{"formula": "HfSSe", "sg": "P3m1", "xc": "PBE+D3(BJ)", "V/N [Å³/atom]": 22.9}
{"formula": "C7NbTa6", "sg": "Immm", "case": "-2% biaxial strain in the (010) plane", "xc": "PET-OMat-S (machine-learned potential)", "V/N [Å³/atom]": 10.9}